Simulation summary

HSE06 hybrid DFT predicts that germanium(II) fluoride in P3_121 has a calculated least direct gap of 4.62 eV.
r2SCAN+D4 gives PCl4 in P1 a net moment of 0.00 μB/atom.